Calculated properties

Task: estimate the optB88-vdW result for monoclinic ordered Si₃.₅Ge₀.₅C₃ (space group Cm, #8) (remark: doubtful: it includes the strain energy of another functional's geometry).
Answer: ΔE_f 0.0 eV/atom

Task: estimate the MACE-MPA-0 (machine-learned potential) result for monoclinic RuCoSi₄ (space group C2/m, #12).
Answer: lowest q = 0 optical phonon frequency ν_opt (minus sign if imaginary) 98.06 1/cm

Q: What does LDA give for the (010) surface of Al5InN6 (space group C2/m) (8.9 Å film) (remark: doubtful: it includes the strain energy of another functional's geometry)?
A: The surface energy is 3.5 J m-2.

Q: What does PBE0@PBE give for a nanosheet of orthorhombic Sn₂NBr (space group Pmn2₁, #31) (1-layer)?
A: The valence band maximum below the vacuum level is 5.8 eV.

Q: What does SCAN give for monoclinic ScIn₃O₆ (space group Cm, #8)?
A: The ΔE_f is -2.3 eV/atom.

Q: What does revPBE+D3 give for the N_{O} defect in cubic Zn₄SO₃ (space group P4̄3m, #215) (1/12 substitution) (remark: doubtful: it includes the strain energy of another functional's geometry)?
A: The substitution energy E_sub is 4.1 eV.

Q: What does HSE06@PBE give for the neutral V_{Se} defect (3-fold site) in a sheet of Sb₂Se₂Te (biaxial strain ε_∥ = -1.5%, cell size 35 atoms)?
A: The calculated largest E_g near the Fermi energy is 0.796 eV and the calculated energy gap between occupied and unoccupied states is 0.796 eV.

Q: What does LDA give for Zr6NiTe2 (space group P-62m)?
A: The unit-cell edge length a is 7.597 Å and the c lattice constant is 3.636 Å.